PBE0-D3(BJ)//ωB97X-D3(BJ) predicts that the ionizing collision of an electron with a free ZrH2Cl molecule producing ZrHCl + H⁺ + 2e (remark: not checked against measurements; a structure keeps a stray imaginary mode) has a thermochemical threshold energy at 0 K of 16.61 eV.